First-principles data

1. Al1 P1 Sb2 Te5 [P3m1]: LDA formation energy -0.04 eV per atom
2. TiRu3Al6 [Amm2]: r²SCAN density of states within about 0.2 eV of the Fermi level 0.343 states/eV per atom
3. Hg1 S3 Zn2 [P3m1], +1% biaxial strain in the (0001) plane, other dimensions held: PBEsol electron effective mass 0.09 electron masses
4. Ge1 Li1 Mg2 [Fm-3m]: r²SCAN calculated band gap 0.00 eV
5. AlBN2 [R3m], +2% biaxial strain in the (0001) plane: PBEsol energy relative to the unstrained cell 11.04 meV/atom, mean in-plane stress, positive in tension 10.62 GPa
6. B4 Ir5 [P6_3/mmc], +2% biaxial strain in the (0001) plane: PET-OMAD-S (machine-learned potential) volume 11.1 Å³ per atom
7. BaNbMnBi2 [I-4m2]: PBE (remark: doubtful: it includes the strain energy of another functional's geometry) formation energy -0.10 eV per atom
8. Ag5CuIn2 [Pmm2]: r²SCAN (remark: doubtful: it includes the strain energy of another functional's geometry) formation energy -0.01 eV per atom
9. Mo3 S8 W1 [Imm2], -1% biaxial strain in the (010) plane: GFN1-xTB (tight binding) (remark: doubtful: it relaxed to a cell whose proportions differ from the given one's by over 8%) electron effective mass 0.88 electron masses
10. NaCuTe [P4/nmm]: PBE electron effective mass 0.09 electron masses
11. Al1 N5 Sc4 [R-3m]: PBEsol density 4.345 g/cm³, mean distance to the nearest neighbour 2.186 Å, lattice constant a 3.110 Å, lattice constant c 37.90 Å, mean distance from the Al site to its 6 nearest neighbours 2.119 Å
12. β-InSe: MACE-MPA-0+D3(BJ) (machine-learned potential) shear modulus (Hill average) 14.24 GPa, Young's modulus (Hill average) 36.85 GPa, energy relative to the P-6m2 structure -2.02 meV/atom
13. hexagonal close-packed Ni, -1.6% uniaxial strain along [1-100]: MACE-MPA-0 (machine-learned potential) (remark: without LO-TO splitting) highest zone-center phonon 285 cm⁻¹
14. Li1 Mg2 Sn1 [Cm], +1.5% shear strain between [100] and [010]: LDA density of states within about 0.2 eV of the Fermi level 0.331 states/eV per atom, mean Fermi velocity 8.954 10⁵ m/s, energy relative to the unstrained cell 0.256 meV/atom, shear stress 0.271 GPa
15. C3 N1 Ti4 [R-3m]: GFN1-xTB (tight binding) volume 9.7 Å³ per atom
16. Mn1 W1 [Cmmm]: PBE volume 13.9 Å³ per atom
17. Ru2 Ta1 Ti1 [P4/mmm], +3% biaxial strain in the (100) plane: MACE-MPA-0 (machine-learned potential) energy relative to the unstrained cell 27.64 meV/atom, mean in-plane stress, positive in tension 10.20 GPa
18. Nb1 Si2 Zr1 [Pmmm]: PET-OMAD-S (machine-learned potential) volume 16.5 Å³ per atom
19. ZrSn3S8 [R-3m], +1.5% biaxial strain in the (0001) plane: PBEsol strain normal to the (0001) plane -0.706 %
20. Bi1 Na2 O12 Pb6 Sb1 [R-3]: HSE06 calculated smallest direct gap 2.113 eV
21. Nb7Ni6 [R-3m], +3% biaxial strain in the (0001) plane: PBE density of states within about 0.4 eV of the Fermi level 1.151 states/eV per atom, energy relative to the unstrained cell 26.86 meV/atom, mean in-plane stress, positive in tension 9.397 GPa
22. C5 Hf4 Ta1 [R-3m]: PBE volume 12.2 Å³ per atom
23. Hf1 Mg2 O6 Ti1 [I4mm]: PBEsol formation energy -2.89 eV per atom
24. Cd4SeTe3 [P3m1], -2% biaxial strain in the (0001) plane: r²SCAN strain normal to the (0001) plane 1.661 %